{"formula": "RbK3C4O4", "sg": "Amm2", "xc": "HSE06 hybrid DFT", "volume per atom [Å^3/atom]": 17.4}
{"formula": "TiRh4Zn2Ga", "sg": "P4/mmm", "xc": "PET-MAD-S 1.6 (machine-learned potential)", "volume per atom [Å^3/atom]": 13.7}
{"formula": "In3Al4P2As5", "sg": "Cm", "xc": "r2SCAN+D3(BJ)-ATM", "volume per atom [Å^3/atom]": 24.1}
{"formula": "K2In3", "sg": "I4/mmm", "xc": "DFT (PBEsol)", "volume per atom [Å^3/atom]": 34.8}
{"formula": "La3NiSi3", "sg": "Imm2", "xc": "r2SCAN+rVV10", "volume per atom [Å^3/atom]": 23.3}
{"formula": "ZrTe2 (zirconium ditelluride)", "sg": "C2/m", "xc": "PET-MAD-S 1.6 (machine-learned potential)", "volume per atom [Å^3/atom]": 27.5}
{"formula": "HfRuPdGa", "sg": "I-4m2", "xc": "DFT (PBEsol)", "volume per atom [Å^3/atom]": 15.3}
{"formula": "AgInSbS4", "sg": "Imma", "xc": "DFT (PBEsol)", "volume per atom [Å^3/atom]": 22.6}